Calculated properties

Task: estimate the DFT-PBEsol result for lattice diffusion of P in Mo (remark: the same calculation in r2SCAN missed its lab check).
Answer: energy of the substitutional P above the most stable state of P there 0.00 eV, energy of the pair of substitutional P and a vacancy on Mo sites above the most stable state of P there 2.69 eV and energy of the P interstitial or interstitialcy above the most stable state of P there 4.05 eV